According to ωB97M(2)//PBE0-D3(BJ), the gas-phase reaction B(NH2)2(NMe2) → B(NH2)2 + NMe2 (remark: not checked against measurements) has a bond dissociation enthalpy at 298 K of 472.6 kJ/mol. At the ωB97M-V//PBE0-D3(BJ) level, the gas-phase reaction IrCp(CO)(py) → IrCp(CO) + pyridine (py: pyridine) (remark: not checked against measurements; a ground state's spin is unsure) shows a bond dissociation enthalpy at 298 K of 167.3 kJ/mol, a ΔrG (298 K, 1 bar) of 112 kJ/mol, a ΔrG (500 K, 1 bar) of 73 kJ/mol and a ΔrG (700 K, 1 bar) of 34 kJ/mol. At the ωB97M-V//ωB97X-D3(BJ) level, gas-phase cleavage of Fe(CO)2(NO)⁺ into Fe(CO)(NO) and CO with charge retention on CO (remark: not checked against measurements; spin-contaminated) shows a D(0 K) of 8.22 eV. According to a collision-limit estimate on ωB97M-V//PBE0-D3(BJ), the gas-phase reaction Ti(MeCp)(NEt2)3 → Ti(MeCp)(NEt2)2 + NEt2 (remark: not checked against measurements) has an upper limit of log10 k∞ (k∞ in s⁻¹) at 200 °C of -5.3, an upper limit of log10 k∞ (k∞ in s⁻¹) at 300 °C of -0.7 and an upper limit of log10 k∞ (k∞ in s⁻¹) at 400 °C of 2.5. At the r²SCAN+rVV10 level, Al adatom on a free-standing 1T-ZrS2 monolayer with a nearest-neighbour S divacancy across the layer, one vacancy in the top and one in the bottom face (TS for passing through the sheet) (remark: the spin state depends on the k-mesh) shows a μ_Al (Hirshfeld) of 0.33 Bohr magnetons and a M_tot of 3 Bohr magnetons. According to r²SCAN+rVV10//rev-vdW-DF2, CH3CH2CHCH2 on the (10-15) surface of ruthenium (remark: the same calculation in rev-vdW-DF2 missed its lab check on binding energies) has a harmonic Gibbs free energy of adsorption at 10 Pa and 200 °C of -1.04 eV, a harmonic Gibbs free energy of adsorption at 10 Pa and 300 °C of -0.76 eV and a harmonic Gibbs free energy of adsorption at 10 Pa and 400 °C of -0.49 eV. According to r²SCAN+rVV10//rev-vdW-DF2, the reaction hfac* + H2O* → Hhfac* + OH* on Ir(111) (Hhfac: hexafluoroacetylacetone (enol), hfac: hexafluoroacetylacetonate) (remark: not checked against measurements) has an energy of reaction with all species adsorbed separately of 0.21 eV. At the HSE06-D3//r²SCAN+rVV10 level, SiH3Cl/hydroxylated m-HfO2(-111), OH density 2.3 nm⁻² terminal and 2.3 nm⁻² bridging (molecular adsorption, coverage 0.76 nm⁻²) (remark: not checked against measurements; partly dissociated, with a bond stretched by over 18%; at best metastable, as a reacted form is lower in r2SCAN+rVV10) shows an energy of adsorption, negative when adsorption is favorable of -1.62 eV. According to DFT (LDA), (Al, F) co-doped rutile TiO2 with 1 Al replacing Ti and 1 F replacing O in 8 formula units (most energetically favorable configuration examined, (001) film with +2% biaxial misfit strain, symmetry Cm, ideal rutile parent-cell axes a ≤ b) (remark: not checked against measurements; undoped rutile TiO2 comes out much too soft; includes local shifts around the defects) has an average Ti polar off-centering along a of 0.015 Å, a mean polar off-centring of titanium along the b axis of 0.015 Å and a mean polar off-centring of titanium along the c axis of 0.055 Å. At the ωB97X-D3(BJ) level, gaseous AlCl(OH)⁺ (singlet, cation of: chloro(hydroxo)aluminium) shows a Hirshfeld partial charge on aluminum of 1.08 e, a Hirshfeld partial charge on chlorine of 0.01 e and a q_Hirshfeld(OH) of -0.09 e. According to PBEsol ΔSCF on r²SCAN geometries, a B–Zr defect pair (B_{Si}–Zr_{Si}) in alpha-quartz SiO2 (charge -1, atom: O with 1 B at 1.46 Å and 1 Zr at 1.89 Å, 1.5 Å from the defect) (remark: such values missed their lab check) has an O 1s core-level shift relative to the perfect crystal of -2.89 eV. According to r²SCAN+rVV10, a free-standing Hf0.5Zr0.5O2 slab (parent phase: monoclinic P21/c, orientation: (-111), cation layers: 10) (layered order with Hf and Zr each on every other plane, no surface passivation) (remark: not checked against measurements) has an avg. bond length (cation layer no. 1 from the higher-vacuum-level surface) of 2.115 Å, an avg. bond length (cation layer no. 2 from the higher-vacuum-level surface) of 2.134 Å, an avg. bond length (cation layer no. 3 from the higher-vacuum-level surface) of 2.134 Å, an avg. bond length (cation layer no. 4 from the higher-vacuum-level surface) of 2.134 Å, an avg. bond length (cation layer no. 5 from the higher-vacuum-level surface) of 2.134 Å and an avg. bond length (cation layer no. 6 from the higher-vacuum-level surface) of 2.134 Å.